[DFT-LDA] Ca3Ag (space group Pm-3m, no. 221): heat of formation = -0.04 eV/atom
[SCAN+rVV10] ScAuO3 (space group Cmmm, no. 65): electron effective mass = 3.28 m_0
[PET-OMat-S (machine-learned potential)] Co2HfGe2 (space group I4/mmm, no. 139) (remark: without LO-TO splitting): highest Γ-point phonon frequency = 328 1/cm
[r2SCAN meta-GGA] Ru2CoAl4 (space group R-3m, no. 166), +1% axial strain in the [11-20] direction (remark: without LO-TO splitting): highest Γ-point phonon frequency = 353 1/cm
[PBEsol+DMFT] Co2AlSi2 (space group P-3m1, no. 164), biaxially strained by +0.75% in the (10-10) plane: largest lasting magnetic moment of any d shell in the paramagnetic regime = 0.054 Bohr magnetons, maximum equal-time d-shell moment = 1.289 Bohr magnetons, m*/m_band = 1.189
[DFT (PBEsol)] Ni3S (space group Cmcm), +4.5% biaxial strain in the (001) plane, other dimensions held: DOS within ~0.2 eV of EF = 1.239 states/eV per atom, ΔE vs. the undeformed cell = 62.39 meV/atom, avg. in-plane stress (+ = tension) = 17.30 GPa
[r2SCAN meta-GGA] CsLaIn2Br6 (space group R3, no. 146): volume per atom = 43.0 Å^3/atom
[HSE06 hybrid DFT] La3Au3BiSbPH3 (space group R3, no. 146): density ρ = 9.398 g cm⁻³, mean nearest-neighbour distance = 2.198 Å, a-axis lattice constant = 7.767 Å, unit-cell parameter c = 13.92 Å, average bond length from Bi to its 3 closest atoms = 2.924 Å, average bond length from P to its 3 closest atoms = 2.438 Å
[r2SCAN meta-GGA] In2AlAs2Bi (space group Imm2), on the lattice of In2AlAs2Sb: mean nearest-neighbour distance = 2.598 Å, ⟨dNN⟩ (Bi site, 4-fold coordination) = 2.755 Å
[r²SCAN+SOC] ZrZnIn2 (space group P4/mmm, no. 123): DOS within ~0.2 eV of EF = 0.242 states/eV per atom, ⟨vF⟩ = 8.775 10⁵ m/s
[DFT (PBEsol)] RbVOBr3Cl (space group P1, no. 1): calculated band gap Eg = 0.86 eV
[DFT (PBEsol)] Sr2GeN2F2 (space group P-3m1, no. 164): static dielectric constant ε0 = 7.6
[r2SCAN meta-GGA] rubidium aluminate (space group I-42d, no. 122): hole eff. mass (directional harmonic avg.) = 1.825 m_0
[HSE06 hybrid DFT] Mo2GaC MAX phase (space group P63/mmc, no. 194), biaxially strained by +2% in the (0001) plane: lowest zone-centre optic mode frequency (negative when imaginary) = 85.20 1/cm
[r2SCAN meta-GGA] InAlB2N4 (space group Pm, no. 6), -0.75% axial strain in the [001] direction: ΔE vs. the undeformed cell = 0.699 meV/atom, uniaxial stress σ (positive in tension) = -3.087 GPa
[PET-OMat-S (machine-learned potential)] MgCd5Se2Te4 (space group P3m1, no. 156): lowest zone-centre optic mode frequency (negative when imaginary) = 18.66 1/cm, average lattice thermal conductivity at room temperature = 3.179 W m-1 K-1, basal-plane (⊥ c) lattice thermal conductivity at room temperature = 3.284 W m-1 K-1, lattice thermal conductivity parallel to c (300 K) = 2.969 W m-1 K-1, isotopically pure lattice thermal conductivity κ_pure at room temperature, averaged over x, y and z = 3.225 W m-1 K-1